{"compound": "Sc₃SbS", "space_group": "C2/c, No. 15", "method": "HSE06", "calculated band gap [eV]": 0.00}
{"compound": "BaZnBi₂", "space_group": "I4/mmm, No. 139", "method": "PBEsol", "shear modulus [GPa]": 21, "Young's modulus [GPa]": 53}
{"compound": "NaInW2O8", "space_group": "P2/c", "method": "r²SCAN+rVV10", "energy of formation [eV per atom]": -2.31}
{"compound": "Nb2Ni21B6", "space_group": "Fm-3m", "system": "(111) surface, no spin", "method": "r2SCAN", "work function [eV]": 4.97}
{"compound": "Ru63Zn", "space_group": "Fmm2", "method": "r2SCAN", "energy of formation [eV per atom]": 0.01}
{"compound": "tristrontium diarsenate", "space_group": "R3̄m, No. 166", "method": "r²SCAN+rVV10", "density [g/cm³]": 5.04, "energy above competing phases [meV/atom]": -174, "cohesive energy [eV/atom]": 5.26}
{"compound": "Y₂ReC₂", "space_group": "Pnma, No. 62", "method": "r2SCAN", "elongation of the equilibrium shape": 1.07, "flatness of the equilibrium shape": 1.1, "share of the equilibrium shape on its main form of face [%]": 37, "mean surface energy of the equilibrium shape [J/m²]": 1.748, "formation energy of a 5 nm particle [eV per atom]": -0.313, "sphericity of the equilibrium shape": 0.92}
{"compound": "KSrNb₂O₆", "space_group": "Fm3̄m, No. 225", "method": "r2SCAN", "bulk modulus [GPa]": 195}